Computed values

Within r2SCAN meta-GGA, dilithium metasilicate [No. 20] is found to have a formation energy from the elements of -2.70 eV per atom. Experimentally, Li2SiO3 (Cmc21) has a formation enthalpy of -1648.1 kJ/mol (298 K). Hg1 Pt2 [No. 227] was studied in DFT (PBE), where its formation energy from the elements equals 0.13 eV per atom.